Calculated properties

crystal & symmetry & system & method & remark & result \\
\hline
the reaction Ti(CH3)2Cp2* → Ti(CH3)Cp2* + CH3* on Al-terminated Al3Ti(110) & - & - & optB88-vdW//rev-vdW-DF2 & the same calculation in rev-vdW-DF2 missed its lab check; it probably has a faster way to split; an earlier saddle may be higher & activation barrier relative to the adsorbed reactant 0.22 eV; energy of the activated complex relative to the reactant in the gas phase -0.52 eV \\
gas-phase dissociative electron attachment e⁻ + Zr(NMe2)(OH)3 → Zr(NMe2)(OH)2⁻ + OH & - & - & ωB97M-V//ωB97X-D3(BJ) & not checked against measurements & thermochemical threshold at 0 K 5.18 eV \\
m-HfO2 (space group P21/c) with substitutional Y at 6.25% and Si at 3.12% of cation sites plus charge-compensating vacancies at 1.56% of O sites & - & stress-free, one quasi-random Hf29Y2SiO63 cell & r²SCAN+rVV10 & - & average Born effective charge of Y 3.90 e; average Born effective charge of Hf 5.09 e; average Born effective charge of Si 3.97 e; average Born effective charge of O -2.53 e \\
gas-phase reaction InMe2(OH) → InMe2 + OH & - & - & PBE0-D3(BJ) & not checked against measurements & enthalpy of bond dissociation at 298 K 376.0 kJ mol⁻¹; reaction entropy at 298 K and 1 bar 150 J/(mol K) \\
gas-phase dissociative electron attachment e⁻ + In(tBu)3 → In(tBu)2 + tBu⁻ & - & - & B2GP-PLYP-D3(BJ)//ωB97X-D3(BJ) & not checked against measurements & thermochemical threshold at 0 K 2.23 eV \\
clean NiSi(010) (Pnma setting, b the shortest axis) & - & Cl atom (in CH3AlCl; bonded to Al, and to Ni of the surface) of reacted AlMe2Cl (split into CH3AlCl (on Ni and Si) and CH3 (on Si)), coverage 0.89 per nm² & r²SCAN on r²SCAN+rVV10 geometries & the thin slab distorts; the surface is metastable, as it has a lower form; other products may be lower & Bader effective charge of chlorine in the ground state -0.78 e; Q_Bader of Cl (final state, incl. core-hole charge) -0.10 e; change in adsorbate Bader electron population from the ground state to the core-hole state (overestimates electron transfer) 0.49 \\
Ta4N3 & I4/mmm & Al_Ta, an ordered alloy, the lowest of the inequivalent sites & PBEsol on r²SCAN geometries & not checked against measurements & solution energy of Al relative to bulk Al and bulk Ta 0.97 eV \\
bare TiSi2 (C54) (001) & - & reaction C4H10O3P* → C4H9* + HO3P* at a full inhibitor layer of butylphosphonic acid (bound by BuPO3H2 → PC4H10O3* + H*; 3.8 per nm²), 1.57 nm² cell & transition-state theory on rev-vdW-DF2//r²SCAN+rVV10 & r2SCAN+rVV10 missed its lab check on layers' densities and losses; the slab has a lower form; with estimated vibrations & log10 of the first-order rate constant of the forward reaction in s⁻¹ at 250 °C -13.4 \\
an isolated pair of neutral Na and Nb atoms & - & lowest electronic state found, head-on collision, by centre-of-mass energy & scalar-relativistic ωB97M-V & not checked against measurements & distance of closest approach at 1000 eV 0.4866 angstrom; distance of closest approach at 3000 eV 0.3177 angstrom \\
H-covered 2×2 GaN(0001) with adsorbed N adatoms & - & neutral Y atom on Ga's site, 1.05 nm² cell & HSE06-D3(BJ)//r²SCAN+rVV10 & r2SCAN+rVV10 missed its lab check & segregation energy from the fifth atomic layer to the top atomic layer (a covered site) (negative if favourable) 0.48 eV; segregation energy from the fifth atomic layer to the top atomic layer (a site that bears an adatom) (negative if favourable) -1.55 eV; segregation energy from the fifth to the third atomic layer (negative if favorable) -1.31 eV \\
gaseous WFCl4⁺ & - & singlet, cation of: tetrachlorofluorotungsten & ωB97X-D3(BJ) & - & W–F distance 1.837 angstrom; shortest centre–ligand W–Cl bond distance 2.185 angstrom; maximum W–Cl distance (central atom to ligand) 2.215 angstrom; smallest Cl–W–Cl valence angle 92 °; largest Cl–W–Cl bond angle 120 °; min ∠Cl-W-F 88 ° \\
InGaZnO4 quenched into the amorphous state at 3 K ps⁻¹ & - & H atom (neighbours Zn at 1.73 Å (which has 3 O), Ga at 1.78 Å (4 O); nearest O at 2.46 and 2.49 Å) at interstitial H (charge -1; as H on metal; nearest metals Zn at 1.7 Å, Ga at 1.8 Å, Ga at 3.0 Å, Zn at 3.3 Å and Ga at 3.3 Å) & LAK on r²SCAN geometries & such values missed their lab check, which had only other elements; a learned potential made the glass; usually not the lowest form at this charge; includes a lasting rearrangement of the glass & quadrupolar coupling C_Q(²H) 0.064 MHz; EFG tensor asymmetry 0.22 \\
molybdenum thermal ALD on Mo(111), precursor MoO2Cl2, second reactant O2, third reactant H2 & - & doses: 10 Pa for 2 s then 100 Pa for 10 s then 100 Pa for 10 s, with 5 s purges & a mean-field microkinetic model on RPBE//rev-vdW-DF2 (worse than guessing on published processes) & this model missed its lab check; saturation is unsure, as dense layers rebuild the surface; no growth of Mo, with solid Mo4O11 favoured; that may be false, as this functional puts deposition too far uphill & net areal density of Mo atoms added per cycle at 100 °C 0.00 atoms/nm²; net areal density of Mo atoms added per cycle at 200 °C 0.00 atoms/nm² \\
interstitial H near the Si(001)/SiO2 interface & - & 7.1 Å into the Si from interface 1, bonded to 2 Si at charge +1, bonded to 1 Si at charge -1 & DFT (r2SCAN) & one site in one model; a metastable level in HSE06; the same calculation in HSE06 missed its lab check & energy of the +1/0 charge transition level above the valence-band maximum of silicon 0.62 eV \\
ordered Sc0.125Al0.875N & Cm & Co_Sc, an ordered alloy & hybrid DFT (HSE06) & this method missed its lab check on levels & spectral width of the emission at T = 300 K (e⁻ capture, initial q = 0) 0.57 eV \\
tetragonal MoSi2(112) slab with Si termination and a SiH3 adsorbate layer & - & 1.24 nm² cell & optB88-vdW//rev-vdW-DF2 & not checked against measurements & average formation energy per adsorbate with respect to SiH4 and H2 gases, 0.8 adsorbates/nm² -0.80 eV; average formation energy per adsorbate with respect to SiH4 and H2 gases, 2.4 adsorbates/nm² -0.77 eV; average formation energy per adsorbate with respect to SiH4 and H2 gases, 3.2 adsorbates/nm² -0.75 eV; average formation energy per adsorbate with respect to SiH4 and H2 gases, 4.8 adsorbates/nm² -0.69 eV; average formation energy per adsorbate with respect to SiH4 and H2 gases, 5.6 adsorbates/nm² -0.58 eV; average formation energy per adsorbate with respect to SiH4 and H2 gases, 6.5 adsorbates/nm² -0.49 eV \\
clean (110) surface of tungsten & - & tricarbonyl(trimethylenemethane)ruthenium adsorbed on a full inhibitor layer of trimethoxy(propyl)silane (bound by Si(nPr)(OMe)3 → SiC5H13O2* + CH2O* + ½ H2; 2.0 per nm²), 1.48 nm² cell & rev-vdW-DF2//r²SCAN+rVV10 & not checked against measurements & energy of molecular adsorption, with negative values meaning bound -0.58 eV \\
polar orthorhombic HfO2 whose cation sites are 12.5% Y and 6.25% Ge, with 3.12% of the O sites vacant to compensate & - & stress-free, one quasi-random Hf26Y4Ge2O62 cell & HSE06 on r²SCAN+rVV10 geometries & not checked against measurements & calculated electronic band gap (counting any defect levels) 5.4 eV \\
ZrCp(NMe2)3 adsorbed on chlorinated monoclinic HfO2(-111), with 2.3 terminal Cl and 6.9 bridging Cl per nm² & - & coverage 0.76 per nm², intact & r²SCAN+rVV10 & - & E_def,surf 0.01 eV; molecular deformation energy on adsorption 0.02 eV; interaction energy of the strained adsorbate and surface in the distortion/interaction analysis -0.74 eV; non-local van der Waals contribution to the adsorption energy -0.59 eV \\
β-Si3N4(0001) with 6.0 NH2 and 6.0 NH per nm² & - & Al atom (in C2H7AlN; bonded to N and C, and to 3 N of the surface) of the adsorbed product of the step N-AlEt2* + NH3 → N-AlEt(NH2)* + C2H6 (earlier: AlEt3 monomer binds at N-H and loses Et as C2H6), coverage 0.67 per nm² & r²SCAN ΔSCF on r²SCAN+rVV10 geometries & not checked against measurements; the product may have lower forms & binding-energy shift of the Al 2p3/2 photoelectron peak relative to the Al site with 3 Al–C bonds in the gas-phase AlEt3 precursor -1.94 eV; initial-state part of the Al 2p3/2 shift (relative to Al bonded to 3 C in gaseous AlEt3) -0.71 eV; final-state (screening) part of the Al 2p3/2 shift (relative to Al bonded to 3 C in gaseous AlEt3) -1.23 eV \\
amorphous In-Ga-Zn oxide (In:Ga:Zn = 1:1:2) & - & H atom (of a hydroxyl; nearest O at 0.997 and 1.70 Å; its O has Zn at 1.96 Å (which has 3 O), Zn at 1.96 Å (4 O), In at 2.44 Å (6 O)) at an O vacancy holding two H (charge +2; as one H on metal and a hydroxyl; the missing O was bonded to 1 In and 3 Zn; nearest metals Zn at 2.0 Å, Zn at 2.0 Å, In at 2.1 Å, Zn at 2.4 Å and Zn at 3.6 Å) & LAK on r²SCAN geometries & such values missed their lab check, which had only other elements; a learned potential made the glass & quadrupolar coupling C_Q(²H) 0.201 MHz; EFG tensor asymmetry 0.02 \\
two H trapped at one O vacancy in amorphous In–Ga–Zn–O with an In:Ga:Zn cation ratio of 4:1:1 & - & - & DD-PBE0 & a learned potential made the glass; not checked against measurements; in r2SCAN it would probably ionise first at some sites & site-to-site variation (standard deviation) of the lowest single-step migration energy, H moving among metals at charge 0 0.29 eV \\
Lu-doped wurtzite GaN with Lu on 16.7% of cation sites & - & (0001) film at -1% biaxial strain, one quasi-random Ga40Lu8N48 cell, lowest unconstrained path found for polarization reversal in 48 formula units & HSE06 on r²SCAN+rVV10 geometries & not checked against measurements & ΔEsw (switching barrier) 94.2 meV per formula unit \\
the gas-phase dissociative ionization e⁻ + Zr(NH2)(NMe2)2 → Zr(NMe2)2⁺ + NH2 + 2 e⁻ & - & - & r²SCAN-D4//ωB97X-D3(BJ) & not checked against measurements & thermochemical threshold at 0 K 9.74 eV \\
an interstitial O2 molecule in amorphous In-Zn oxide (In:Zn = 1:5) & - & at a site beside a void where it rests at charge 0 as a triplet O2 molecule, with O bonded to In at 2.62 Å, and O bonded to Zn at 2.44 Å & hybrid DFT (HSE06) & a learned potential made the glass; not checked against measurements, and a related check on crystals missed; one site in one model; includes a lasting rearrangement of the glass & (0/-2) CTL below the CBM 1.03 eV; (0/-1) CTL below the CBM 1.54 eV; (-1/-2) CTL below the CBM 0.52 eV \\
Si2N2O & Cmc21 & Cu_Si, charge -2, spin 1/2, about C1 symmetry & DD-PBE0 on HSE06 geometries & - & spin population summed over all Cu atoms 0.80 electrons; spin population summed over all N atoms 0.14 electrons; spin population summed over all O atoms 0.05 electrons; spin population summed over all Si atoms 0.02 electrons \\
H interstitial in amorphous In-Ga-Zn-O (In:Ga:Zn = 1:1:4) & - & 156-atom sample no. 4, Fermi level at the conduction band minimum, against ½H2 & DD-PBE0 & a learned potential made the glass; not checked against measurements; includes a lasting rearrangement of the glass & lowest formation energy over all sites for a hydroxyl next to two trapped electrons at charge -1 -1.28 eV \\
gaseous In(NH3) & - & name: ammineindium & ωB97M-V without VV10//ωB97X-D3(BJ) & - & molecular dipole moment 3.93 D \\
P-site-doped InP (F-43m) with 6.1×10²⁰ C atoms per cm³ (3.12% of that sublattice) & - & periodic array of neutral dopants, at the undoped r2SCAN+rVV10 lattice, no spin-orbit coupling & HSE06 on r²SCAN geometries & not checked against measurements & Fermi energy below the valence band edge for jellium doping of the pure host to the same hole density 0.185 eV \\
gaseous SiF2(NEtMe)⁻ & - & singlet, anion of: (ethylmethylamido)difluorosilicon & ωB97X-D3(BJ) & - & r(Si-F) (center to ligand) 1.691 angstrom; Si–N distance 1.788 angstrom; ∠F–Si–F 94 °; min ∠F-Si-N 98 °; largest F–Si–N bond angle 99 ° \\
aqueous Si-O scission with HF2⁻ as the etching species (Si(OSiH3)(OH)2-OSiH3 cluster for SiO2) & - & 3 further explicit waters, etchant at 1 mol/L, associative path & ωB97M-V/SMD//B3LYP-D4 & this method missed its lab check; the vibrations don't confirm a saddle & Eel(TS2, H transfer) − Eel(separated reactants) -42.0 kJ mol⁻¹ \\
Ge on Ga's site with added H near the interface of amorphous SiO2 on amorphous InGaZnO4 (model 2) & - & 4.1 Å into the amorphous InGaZnO4 from interface 1 & HISS & one site in one model; not checked against measurements & DFT reaction energy of passivation against H2 molecules, EF at mid-gap in amorphous InGaZnO4 (negative values exothermic) -1.75 eV \\